TiV5W6 (space group Immm) was studied in DFT (r2SCAN), where its Ti-3d N(EF) per eV per Ti atom equals 1.10, its V-3d N(EF) per eV per V atom equals 0.83 and its W-5d N(EF) per eV per W atom equals 0.74.